Calculated properties

Mn2O(PO4) in Pnma by r²SCAN+U => atomic volume 12.0 Å^3/atom
rhombohedral Tl3Mn3VS8 in #166 by r2SCAN => unsigned on-site spin magnetic moment (Mn, w/ SOC) 3.67 μ_B, unsigned on-site spin magnetic moment (V, w/ SOC) 1.68 μ_B, total spin magnetic moment with spin-orbit coupling 12.97 μB per formula unit
cubic LaRuP in #198 by r2SCAN => mean Bader atomic volume of lanthanum 21.9 Å³, mean Bader atomic volume of ruthenium 21.0 Å³, mean Bader atomic volume of phosphorus 19.3 Å³
orthorhombic LiCuZn6 in #25 by r2SCAN => free-carrier plasma energy without interband screening 7.89 eV, minimum Drude plasma frequency over polarization directions 7.71 eV, ħω of the lowest plasmon 12.13 eV, solar absorptivity of the opaque material 25 %, VLT (10 nm film) 13 %, width of the hyperbolic frequency range 0.00 eV
MnAs2O6 in P-31m by r²SCAN+U => electron effective mass mn* (density of states) 0.37 m_0, effective density of states for electrons at T = 300 K 5.7e+18 per cm³, ΔE to next CB (same spin) 1.49 eV, effective mass of holes 11 m_0, effective hole mass for density of states calculations 15 m_0, hole effective density of states (Nv) at 300 K 1.5e+21 per cm³
tetragonal Sc2Pt2Sn in #127 by r2SCAN => number of electrons in occupied 5p states per Sn atom 3.0, occupied Sn 5p band centre relative to EF -3.15 eV
monoclinic CoGeOS in #11 by r²SCAN+rVV10 => atomic volume 17.1 Å^3/atom
Ba2Sr5Ca5 in C2/m by r2SCAN => number of electrons in occupied 5p states per Ba atom 6.0, occupied Ba 5p band centre relative to EF -14.60 eV
ErTmO2S in P3m1 by r2SCAN => E_form -3.60 eV per atom
rhombohedral Li3Ce3PuSe8 in #166 by r²SCAN+rVV10 => Ce magnetic moment 0.85 μ_B, Pu magnetic moment 4.50 μ_B
orthorhombic Y6Cu8P8O3 in #21 by r2SCAN => D(EF) 0.17 per eV per atom
orthorhombic Ca3Zn4 in #63 by r2SCAN => ħω_p 3.67 eV, root-mean-square Fermi velocity 4.65 ×10⁵ m/s, product of electrical resistivity ρ and carrier mean free path λ 18.9 ×10⁻¹⁶ Ω m², lowest free-carrier plasma energy 2.09 eV, largest principal value of ωp 4.60 eV, ρ0λ along the best axis 12.6 ×10⁻¹⁶ Ω m²